Li$_{3}$Mo$_{4}$O$_{5}$N$_{3}$ (space group C2/m), gap: HSE06, wavelength: 589, thickness: 500; r²SCAN with independent particles and HSE06's gap; spread in the absorption edge across light polarizations: 0.42 eV; optical absorption coefficient α at 589 nm: 8.26 per μm; theoretical maximum solar cell efficiency for a film 500 nm thick: 11.8 %; high-frequency dielectric constant ε$_{∞}$ in the independent-particle approximation: 9.32